DFT results

PBEsol gives Ba4SrCaO6 in C2/m (remark: doubtful: the cell and its end members may not have kept one structure) a ΔE_mix vs. Immm Ba2SrO3 and Immm Ba2CaO3 of 2.554 meV atom⁻¹.